* LaNiSb (space group F-43m, No. 216): HSE calculated band gap 0.68 eV